DFT results

Ti2V2SiC2 [C2/m] by MACE-MPA-0 (machine-learned potential) (remark: doubtful: it relaxed to a cell whose proportions differ from the given one's by over 8%) → S-wave velocity of the polycrystalline material 3.924 km/s, θD^el 549.5 K
Sc6IrRh3Sn2 [I4mm] by SevenNet-0 (machine-learned potential) → S-wave velocity of the polycrystalline material 1.850 km/s, θD^el 233.8 K
Rh4Ni2In2BC [I4/mmm] by PET-OMat-S (machine-learned potential) → S-wave velocity of the polycrystalline material 2.607 km/s, θD^el 367.7 K
Ti4Au4AlIn3 [Imm2] by SevenNet-0 (machine-learned potential) → S-wave velocity of the polycrystalline material 1.506 km/s, θD^el 193.9 K
Ba4Sr2N3H3 [C2/m] by PET-OMAD-S (machine-learned potential) → S-wave velocity of the polycrystalline material 1.984 km/s, θD^el 237.0 K
Nb10FeCo [I4/mmm] by PET-OMat-S (machine-learned potential) → S-wave velocity of the polycrystalline material 1.748 km/s, θD^el 229.7 K
Hf4Pd2Ag3Au3 [I4mm] by MACE-MPA-0 (machine-learned potential) → S-wave velocity of the polycrystalline material 1.587 km/s, θD^el 202.8 K
FeAl5Cd [Ama2] by MACE-MPA-0 (machine-learned potential) → S-wave velocity of the polycrystalline material 2.729 km/s, θD^el 362.9 K
Al2Mo4W [R3m] by EAM (force field) → S-wave velocity of the polycrystalline material 2.908 km/s, θD^el 382.7 K
K3Mg2ZnAs3O12 [C2] by MACE-MPA-0 (machine-learned potential) → S-wave velocity of the polycrystalline material 2.555 km/s, θD^el 324.1 K
InAl3P3Sb [Pm] by r2SCAN → S-wave velocity of the polycrystalline material 3.368 km/s, θD^el 387.8 K
NiPdAuZn3 [I4/mmm] by SevenNet-0 (machine-learned potential) (remark: doubtful: it relaxed to a cell whose proportions differ from the given one's by over 8%) → S-wave velocity of the polycrystalline material 1.333 km/s, θD^el 186.0 K
HfTi2Si3 [C2] by SevenNet-0 (machine-learned potential) → S-wave velocity of the polycrystalline material 3.033 km/s, θD^el 403.2 K
Nb3WPt2Al6 [R3m] by r2SCAN → S-wave velocity of the polycrystalline material 3.669 km/s, θD^el 486.8 K
Zr2TiN [Immm] by PBEsol → S-wave velocity of the polycrystalline material 3.379 km/s, θD^el 441.6 K
CsRbPdSe2 [Imm2] by PBEsol → S-wave velocity of the polycrystalline material 1.512 km/s, θD^el 162.2 K
Ba3SrRh2H10 [Pmm2] by PET-OMat-S (machine-learned potential) → S-wave velocity of the polycrystalline material 1.975 km/s, θD^el 260.4 K
Ba4Mg4Pb3Ge [I4mm] by PET-OMAD-S (machine-learned potential) → S-wave velocity of the polycrystalline material 1.743 km/s, θD^el 181.5 K
Mg8Ga2SnPb [I4/mmm] by PET-OMat-S (machine-learned potential) → S-wave velocity of the polycrystalline material 2.357 km/s, θD^el 267.9 K
Zr4RuPt3Ge4 [Pm] by PET-OMat-S (machine-learned potential) → S-wave velocity of the polycrystalline material 2.610 km/s, θD^el 336.0 K
Nb3Hf2VGeSi2 [Amm2] by SevenNet-l3i5 (machine-learned potential) → S-wave velocity of the polycrystalline material 2.470 km/s, θD^el 320.1 K
NiPd2Si4 [C2/m] by MACE-MPA-0 (machine-learned potential) → S-wave velocity of the polycrystalline material 2.543 km/s, θD^el 347.1 K
Al4SnSiSe2 [I-4] by r2SCAN → S-wave velocity of the polycrystalline material 3.051 km/s, θD^el 345.4 K
La2Fe4AsPN2 [Amm2] by r2SCAN → S-wave velocity of the polycrystalline material 3.273 km/s, θD^el 435.4 K